At the DFT (PBEsol) level, HfZr2TiO8 (#25) (remark: doubtful: it includes the strain energy of another functional's geometry) shows an energy of mixing from HfZr3O8 and HfTi3O8 in the P-4m2 structure of 24.53 meV/atom.